Simulation summary

Compound, Symmetry, Functional, Volume [Å³/atom]
Pb2ScUS6, P21/c, r²SCAN, 24.3